C9H7ClF3NO4S in P-1
functional: r2SCAN+rVV10
elastic constant (C45): 1.2 GPa
elastic constant (C46): -0.9 GPa
elastic constant (C56): 4.1 GPa

La3RhO6 in R-3
functional: r2SCAN
elastic constant (C11): 225 GPa
elastic constant (C12): 115 GPa
elastic constant (C13): 93.4 GPa
elastic constant (C33): 134 GPa
elastic constant (C44): 41.3 GPa
elastic constant (C14): 2.9 GPa

monoclinic La3Ge2Si2 in C2/m
functional: r2SCAN
elastic constant (C46): -5.5 GPa

orthorhombic Ca4MnN4 in Pnma
functional: r2SCAN
elastic constant (C11): 81.4 GPa
elastic constant (C12): 57.2 GPa
elastic constant (C13): 40.9 GPa
elastic constant (C22): 166 GPa
elastic constant (C23): 45.8 GPa
elastic constant (C33): 132 GPa